We ran r²SCAN on Sr2MgZn3 (space group P-6m2) and found that its calculated band gap is 0.0 eV. When orthorhombic intermetallic Sr2Sn (space group Pnma, #62) is calculated with r2SCAN+rVV10, the m*_DOS,e is 0.32 m0, the m*e along the lightest axis is 0.12 m0, the electron effective mass in the heaviest direction is 0.61 m0, the interband spacing to the next-higher band at the electron band edge is 0.65 eV, the DOS effective mass md* for holes is 0.81 m0 and the hole effective mass in the lightest direction is 0.19 m0.